First-principles data

formula & space group & system & theory & result \\
\hline
K3 S6 Sc1 Y2 & C2/m, no. 12 & - & r2SCAN+rVV10 & rms displacement of K along the a axis at 298 K 0.123 angstrom; rms displacement of K along the b axis at 298 K 0.122 angstrom; u$_{rms}$,∥c(K, 298 K) 0.108 angstrom; rms displacement of Y along the a axis at 298 K 0.082 angstrom; rms displacement of Y along the b axis at 298 K 0.081 angstrom; u$_{rms}$,∥c(Y, 298 K) 0.091 angstrom \\
Ba2SrTeO6 & R-3 & electrons & HSE06 + SOC & S (600 K, doping 1e+18 cm⁻³) -479 μV K⁻¹; S (600 K, doping 1e+19 cm⁻³) -284 μV K⁻¹; S (600 K, doping 1e+20 cm⁻³) -114 μV K⁻¹ \\
zinc blende gallium monophosphide & F$\bar{4}$3m, no. 216 & - & r2SCAN + SOC & undoped electrical conductivity over relaxation time at 900 K 0.00020 ×10¹⁸ per Ω m s \\
Hg1 Mg1 Se2 & R3m, no. 160 & evaluated at temperature T = 300 K & r2SCAN+rVV10 & median v$_g$ (heat carriers, lowest-κ direction) 1.2 km s⁻¹; median τ of heat-carrying phonons along the direction of lowest κ 41 ps \\